LDA predicts that Ruddlesden-Popper Ba2TiO4 ((001) film at -2% biaxial strain, space group I4/mmm) (remark: not checked against measurements) has an energy of the strained cell relative to the stress-free cell of 72.6 meV per formula unit and an average in-plane normal stress (positive in tension) of -6.0 GPa. r2SCAN with semicore states predicts that an O atom (bonded to 1 In and 2 Ga at 1.86 to 2.14 Å) in amorphous InGaZnO₄ generated with a cooling rate of 270 K/ps (pristine, quenched model 2) (remark: such values missed their lab check; a learned potential made the glass) has a ¹⁷O quadrupolar coupling constant C_Q of 5.23 MHz. LAK on r2SCAN geometries predicts that bulk ZnO (P63mc) in which tin occupies 2.78% of the zinc positions (impurity density 1.2×10²¹ cm⁻³) (neutral dopants in a periodic supercell, undoped r2SCAN lattice parameters, without SOC) (remark: not checked against measurements) has a calculated VBM-referenced mean energy of the in-gap impurity band (IB) of 1.67 eV, a calculated in-gap impurity band minimum (energy above the VBM) of 1.01 eV, a calculated in-gap impurity band top (VBM = 0) of 1.82 eV, a fractional occupation of the impurity band in the band gap of 100 %, a degree of localisation on Sn of the impurity band in the gap of 23 % and a contribution of the atoms neighboring Sn to the in-gap impurity band of 41 %. ωB97M-V//ωB97X-D3(BJ) predicts that the gas-phase ion-pair formation e⁻ + CH3Br → CH3⁺ + Br⁻ + e⁻ (remark: not checked against measurements) has a 0 K thermochemical threshold energy of 9.41 eV. RPBE predicts that Ga₂O₃ (space group C2/m) (prototype: β-Ga2O3, cell: b < c < a, beta = 104°, uniaxial strain ⊥ (001), lateral cell vectors fixed) (remark: not checked against measurements; in r2SCAN an instability sets in before the peak) has a uniaxial-strain ideal strength σ_ideal at the first Cauchy stress maximum of 21.1 GPa and an ε_eng at peak tensile stress of 9.8 %. DD-PBE0 on HSE06 geometries gives a Ti substitutional on Ga in hexagonal GaN (charge 0, spin 1/2, about Cs symmetry, nucleus: Ga with 4 N at 1.94 to 1.95 Å, 3.2 Å from the atom with the most spin, mean of 2 alike) (remark: the sign means little, as η is near 1) a CQ(⁶⁹Ga) of 2.84 MHz. HSE06 (partly with r2SCAN force constants) + T-matrix and Boltzmann transport gives a C substitutional on O in MgO (space group Fm3̄m) (neutral defect with 2 unpaired electrons, concentration 1 × 10²⁰ cm⁻³) (remark: the same calculation in r2SCAN missed its lab check; leaves out scattering by the defect's spin or reorientation; the change in the bonds probably reaches beyond the atoms calculated) a mean inverse phonon lifetime at 2 THz from defect-induced force-constant changes alone of 0.40 ns⁻¹, a mean inverse phonon lifetime at 3 THz from defect-induced force-constant changes alone of 2.2 ns⁻¹, a mean inverse phonon lifetime at 4 THz from defect-induced force-constant changes alone of 7.7 ns⁻¹, a mean inverse phonon lifetime at 6 THz from defect-induced force-constant changes alone of 43 ns⁻¹, a mean inverse phonon lifetime at 8 THz from defect-induced force-constant changes alone of 92 ns⁻¹ and a mean inverse phonon lifetime at 12 THz from defect-induced force-constant changes alone of 120 ns⁻¹. r2SCAN + 3- and 4-phonon and isotope scattering predicts that rutile SnO₂ (space group P4₂/mnm) (remark: not checked against measurements) has an average scattering rate τ⁻¹ of 1.5 THz phonons at 300 K of 15 ns⁻¹, an average scattering rate τ⁻¹ of 2 THz phonons at 300 K of 26 ns⁻¹, an average scattering rate τ⁻¹ of 3 THz phonons at 300 K of 52 ns⁻¹, an average scattering rate τ⁻¹ of 4 THz phonons at 300 K of 90 ns⁻¹, an average scattering rate τ⁻¹ of 6 THz phonons at 300 K of 170 ns⁻¹ and an average scattering rate τ⁻¹ of 8 THz phonons at 300 K of 230 ns⁻¹. PW6B95-D3(BJ)//ωB97X-D3(BJ) gives the gas-phase reaction Al(CH3CH(CH3)O)(CH3)2 + SiF(OSiH3)3 → Al(CH3)2F + Si(OSiH3)3(OCH(CH3)2) (second reactant: a molecular model of a fluoride; surface modeled: silica) (remark: not checked against measurements; the pair has a much lower bound form, so the molecule may stay on the site instead) a ΔrH(298 K) of -21.2 kJ/mol. HISS predicts that a Ga DB (As_2O back-bonded) near Al₂O₃/In₀.₅Ga₀.₅As(001) with cation termination (0.5 Å into the In0.5Ga0.5As from interface 2, the lower cation-terminated (001) face of In0.5Ga0.5As against Al2O3, total charge 0, reaction: Ga-H + H′2 → Ga-H′ + HH′) (remark: one path at one site in one model; the reactants have a lower arrangement; not checked against measurements) has an E_rel of the initial state (ref. charge-neutral passivated site alone and free H₂) of 0.85 eV. r2SCAN with a full core hole gives an O atom (neighbours Zn at 1.90 Å (which has 3 O), Ga at 1.93 Å (5 O), In at 2.16 Å (4 O); 2.15 Å from the defect) at an O vacancy (charge +2; the missing O was bonded to 1 In and 3 Zn; nearest metals In at 1.6 Å, Zn at 2.5 Å, Zn at 2.5 Å, Zn at 2.7 Å and Ga at 3.0 Å) in amorphous 1:1:4 indium-gallium-zinc oxide (remark: such values missed their lab check; a learned potential made the glass) an O K-edge XANES onset shift (same atom, with defect minus without) of -0.55 eV and a defect-induced shift of the same atom's O K-edge absorption centroid of 0.09 eV. transition-state theory on r2SCAN-D4//PBE0-D3(BJ) gives the gas-phase reaction InCl2(NiPr2) → InHCl2 + iPrN=CMe2 (remark: not checked against measurements) a log10[k∞(200 °C)/s⁻¹] of -1.2, a log10[k∞(300 °C)/s⁻¹] of 1.3 and a log10[k∞(400 °C)/s⁻¹] of 3.1. r2SCAN-D4/SMD//B3LYP-D4 predicts that the aqueous reaction in which H₂O₂ combined with NH₃ oxidizes the silicon–silicon bond of Si(SiH₃)(OH)₂-SiH₃ (a molecular model of silicon) (3 additional explicit water molecules, 1 M preassociated etchant, stepwise oxidation) (remark: this method missed its lab check) has a free energy of the pre-reaction complex with respect to the isolated reactants at 25 °C of 1.8 kJ/mol, a Gibbs free energy change at 25 °C from the separated reactants to transition state 1 (Si-O bond-forming step) of 47.0 kJ/mol, a Gibbs free energy change for forming the intermediate adduct from the separated reactants at 25 °C of 19.6 kJ/mol, a free energy of the second transition state (Si–O bond forming, Si–Si and O–O bonds breaking, hydrogen transfer) with respect to the isolated reactants at 25 °C of 9.4 kJ/mol and a Gibbs free energy of the product complex relative to the separated reactants at 25 °C of -528.6 kJ/mol. ωB97M-V//ωB97X-D3(BJ) predicts that the gas-phase dissociation PHEt⁻ → PH + C2H5⁻ (remark: not checked against measurements) has a ΔE_diss(0 K) of 4.03 eV. r2SCAN gives an O atom (bonded to 3 In at 2.06 to 2.19 Å) in amorphous In-Ga oxide (In:Ga = 1:1) (defect-free, quenched sample 1) (remark: such values missed their lab check; a learned potential made the glass) a ¹⁷O quadrupolar coupling constant C_Q of 4.79 MHz and a quadrupole asymmetry parameter η of 0.44. r2SCAN on HSE06 geometries predicts that an Ag substitutional in diamond cubic Si (space group Fd3̄m) (charge -2, spin 1/2, about C1 symmetry, nucleus: Si with 4 Si at 2.34 to 2.37 Å, 5.92 Å from the atom with the most spin) (remark: the isotropic part lacks core polarization) has a Fermi-contact hyperfine coupling a for silicon-29 of -17.6 MHz and an A_dip(²⁹Si) (A∥ = A_iso + 2A_dip) of -2.63 MHz. B2GP-PLYP-D3(BJ)//ωB97X-D3(BJ) gives the RhFCl⁺ + Cl + 2e⁻ channel in electron ionization of gaseous RhFCl₂ (remark: not checked against measurements; a ground state's spin is unsure) a 0 K thermochemical threshold energy of 12.44 eV. r2SCAN+rVV10 predicts that the reaction [C2H3O2]* + RuCpEt(CO)2 → [C2H3O2]Ru(C5H5)Et(CO)* + CO (RuCpEt(CO)2 = dicarbonyl(cyclopentadienyl)(ethyl)ruthenium) at a full inhibitor layer of acetic acid (bound by AcOH → C2H3O2* + ½ H2; 7.6 per nm²) on bare ruthenium(0001) (cell footprint 1.57 nm²) (remark: not checked against measurements; a higher saddle may lie on the way; an unconfirmed saddle) has an energy of the transition state with respect to the separated reactants of 2.66 eV and an activation barrier from the adsorbed state of 3.15 eV. PBEsol + Boltzmann transport with a constant mean free path gives HfSb (space group Cmcm) (r2SCAN structure, axes a < b < c) (remark: the same calculation in r2SCAN missed its lab check; the mean Hall coefficient's sign depends on the scattering that is assumed) an ordinary RH (B ∥ a, B → 0, 295 K) of 0.963 ×10⁻¹⁰ m³/C, a low-field ordinary Hall constant at 295 K for a field applied along the b direction (positive if hole-like) of 6.88 ×10⁻¹⁰ m³/C, a low-field ordinary RH (295 K, H ∥ c) of 2.25 ×10⁻¹⁰ m³/C and an ordinary Hall coefficient R0 in the weak-field limit at 295 K, averaged over directions (negative for electron-like carriers) of 3.37 ×10⁻¹⁰ m³/C. RPBE predicts that the Al vacancy on Al-terminated L12 Al3Sc(210) (ideal cut, lowest-energy termination) (remark: the same calculation in r2SCAN missed its lab check on pure metals' adatoms; its lowest form is 2 × Al vacancy plus Al adatom; a lower form of the defect may exist; uses lower magnetic states in which it wasn't relaxed; this ideal face wouldn't be stable in equilibrium) has an energy barrier to migration parallel to [001] of 0.50 eV and a saddle-point energy for hopping along [001], referenced to the unreconstructed defect of 0.50 eV. ωB97M-V//ωB97X-D3(BJ) gives the gas-phase dissociation hmds⁺ (rearranged) → (CH3)2SiNSi(CH3)3 + CH3⁺ (parent molecule: bis(trimethylsilyl)aminyl radical) (remark: not checked against measurements) a ΔE_diss(0 K) of 5.78 eV. PBEsol predicts that HfO₂:Ta,N (P21/c monoclinic) with 12.5% cation-site Ta and 6.25% anion-site N (relaxed lattice parameters and positions (zero stress), one Hf₂₈Ta₄O₆₀N₄ SQS, no configurational averaging) (remark: not checked against measurements) has a calculated VBM–CBM gap (counting any defect levels) of 3.20 eV. ωB97M-V//ωB97X-D3(BJ) gives the gas-phase dissociation InMe(iPr)⁺ → In(iPr)⁺ + CH3 (remark: not checked against measurements) a ΔE_diss(0 K) of 2.12 eV. transition-state theory on r2SCAN+rVV10 gives isopropoxodimethylaluminium adsorbed on a full inhibitor layer of acetic acid (bound by AcOH → C2H3O2* + ½ H2; 6.7 per nm²), less one molecule per cell, on bare copper(111) (1.48 nm² supercell, gas pressure 10 Pa) (remark: not checked against measurements; with estimated vibrations) a base-10 logarithm of the equilibrium fractional coverage of the intact adsorbate at 250 °C, without reactions of -1.4. LAK on r2SCAN geometries gives a Ga atom (neighbours O at 1.82, 1.85, 1.86 and 1.89 Å; nearest metal Ga at 3.03 Å; 4.31 Å from the defect) at an O vacancy (charge +1; the missing O was bonded to 2 Ga and 1 Zn; nearest metals Zn at 1.6 Å, Ga at 1.7 Å, Ga at 3.1 Å, Ga at 3.3 Å and Ga at 3.3 Å) in amorphous gallium-zinc oxide (2:1 Ga:Zn) (remark: not checked against measurements; a learned potential made the glass; the isotropic part lacks core polarization; this form is never the stable one in HSE06) an isotropic hyperfine parameter for ⁶⁹Ga of 120 MHz, a ⁶⁹Ga hyperfine tensor eigenvalue closest to zero of 115 MHz, a ⁶⁹Ga HFC tensor principal value of intermediate magnitude of 115 MHz and a principal ⁶⁹Ga hyperfine coupling constant of largest magnitude of 128 MHz. transition-state theory with Eckart tunneling on r2SCAN-D4//ωB97X-D3(BJ) gives the gas-phase reaction HfI4 + Si(OH)(NH2)3 → Hf(OSi(NH2)3)I3 + HI (second reactant: a molecular model of a silanol on nitride; surface modeled: silicon nitride) (remark: not checked against measurements; another of the model's groups binds in the highest saddle, which may lie too low; overstated, as the saddle lies below the reactants) a log₁₀ of the second-order rate constant (cm³ molecule⁻¹ s⁻¹) in the infinite-pressure limit at 100 °C of -10.1, a log₁₀ of the second-order rate constant (cm³ molecule⁻¹ s⁻¹) in the infinite-pressure limit at 200 °C of -11.3, a log₁₀ of the second-order rate constant (cm³ molecule⁻¹ s⁻¹) in the infinite-pressure limit at 300 °C of -12.1 and a log₁₀ of the second-order rate constant (cm³ molecule⁻¹ s⁻¹) in the infinite-pressure limit at 400 °C of -12.7. r2SCAN-D4//ωB97X-D3(BJ) gives the unimolecular decomposition of COBr(g) to CBr(g) and O(g) (remark: not checked against measurements) a BDE at 0 K of 7.67 eV. r2SCAN+rVV10 predicts that CO₂/O-terminated TiN(111), O filling the next N layer, one in three O bearing H (non-dissociative adsorption, θ = 1.08 nm⁻²) (remark: not checked against measurements; an idealized termination) has an E_slab+ads − E_slab − E_ads,free of -0.45 eV. RPBE//PBE0-D3(BJ) predicts that the gas-phase reaction Pt(MeCp)(CH3)3 → Pt(CH3)2 + cyclo[C(CH3)CH(CH3)CHCHCH] (remark: the same calculation in ωB97M-V missed its lab check on main-group barriers) has an activation enthalpy at 298 K (one step) of 175.6 kJ/mol. HSE06 predicts that an N vacancy with added 2 F near the interface of Al2O3 on GaN(0001) (1.5 Å into the GaN from interface 1, the Ga face, (0001), of GaN against Al2O3) (remark: one site in one model; the defect moves or rebonds away from this site; includes a wider rearrangement of the stack; not checked against measurements) has a total energy gain from adding 2 free F atoms, charge state +1 throughout of 8.25 eV, a binding energy (positive if bound) relative to 2 free F atoms (Fermi level at the VBM of GaN) of 5.28 eV, a binding energy (positive if bound) relative to 2 free F atoms (Fermi level at mid-gap of GaN) of 8.25 eV and a binding energy (positive if bound) relative to 2 free F atoms (Fermi level at the CBM of GaN) of 8.25 eV. r2SCAN+rVV10 gives an O atom (bonded to C; O-C 1.14 Å) of intact adsorbed CoCp(CO)2 on clean Si-Co-Si trilayer-terminated CoSi₂(111) (adsorption density 0.91 nm⁻²) (remark: partly dissociated, with a bond stretched by over 18%) a height above the topmost non-hydrogen atom of the adsorbate-free surface of 2.8 angstrom. PBEsol predicts that Li₂PdAl (space group F4̄3m) (relaxed using the r2SCAN functional) has a resistivity–mean free path product, constant-λ approximation of 8.26 ×10⁻¹⁶ Ω m².